First-principles data

Al5Ga3N8 (C222), -0.75% uniaxial strain along [100] by HSE06 → volume 9 Å³/atom